Simulation summary

1. Al$_{2}$AsGa$_{2}$P$_{3}$ (P3m1, trigonal): r2SCAN+SOC (remark: doubtful: it includes the strain energy of another functional's geometry) enthalpy of formation -0.59 eV/atom
2. LiNbO3-type ZnGeO3 (R3c), -1% uniaxial strain along [11-20]: r2SCAN E$_{strained}$ − E$_{unstrained}$ 1.000 meV atom⁻¹, tension-positive uniaxial stress -3.354 GPa
3. stannite Cu2ZnGeS4 (I-42m): SevenNet-0 (machine-learned potential) enthalpy of formation -0.46 eV/atom
4. Al$_{3}$As$_{4}$In$_{2}$P (I$\bar{4}$m2, tetragonal): LDA average electron effective mass 0.08 m_e
5. Zn4S3Te (R3m), -1.5% uniaxial strain along [0001]: PBEsol (remark: without LO-TO splitting) maximum zone-center phonon frequency (no LO-TO splitting) 339 cm^-1
6. Sc2RuNi (P4/mmm): r2SCAN (remark: without LO-TO splitting) maximum zone-center phonon frequency (no LO-TO splitting) 321 cm^-1
7. α-As2Te3 (C2/m), -1% biaxial strain in the (001) plane: PET-MAD-S 1.6+D3(BJ) (machine-learned potential) lowest ω$_{opt}$(Γ) (< 0 if imaginary) 36.67 cm^-1
8. MgS$_{2}$Zn (P3m1, trigonal), at 4 GPa: r2SCAN length of lattice vector a 3.837 Å, c-axis length 6.272 Å, density 3.193 g/cm3, nearest-neighbor distance averaged over all atoms 2.325 Å, minimum first-shell distance around Zn 2.300 Å, longest center-to-vertex distance in the Zn coordination polyhedron 2.333 Å
9. full-Heusler Pd$_{2}$SnTi: PBEsol+D3(BJ)-ATM enthalpy of formation -0.69 eV/atom
10. β-Ge3N4 (P63/m), at 15 GPa: r2SCAN ΔV/V$_{0}$ -6.415 %
11. F$_{8}$MgSb$_{2}$ (C2/m, monoclinic): HSE06+D3(BJ) V/N 14.1 Å^3/atom
12. InTaTi$_{2}$ (P4/mmm, tetragonal): PET-OMat-S (machine-learned potential) C$_{44}$ 86.56 GPa, Poisson's ratio (Voigt–Reuss–Hill average) 0.301, polycrystalline longitudinal sound velocity 4.536 km/s, polycrystalline shear wave velocity 2.421 km/s, Debye temperature derived from elastic moduli 304.2 K
13. InGa5N6 (P31m): r2SCAN one-third of the trace of the high-frequency dielectric tensor 5.766, direction-averaged n(0) 2.401
14. IrPt$_{2}$Si$_{3}$ (P4/mmm, tetragonal): r2SCAN-L V/N 14.3 Å^3/atom
15. MgPb$_{3}$Se$_{2}$Te$_{2}$ (R3m, rhombohedral): rev-vdW-DF2 (remark: doubtful: it includes the strain energy of another functional's geometry) enthalpy of formation -0.61 eV/atom
16. MoNiTi$_{2}$ (Fm$\bar{3}$m, cubic), on the lattice of Ti2MoAl: LAK electronic DOS in a window of about ±0.2 eV centered on the Fermi energy 0.454 states/eV per atom, average v$_{F}$ 3.650 10⁵ m/s, spin polarization P close to the Fermi level 37.81 %, largest local magnetic moment (spin contribution) 0.674 μB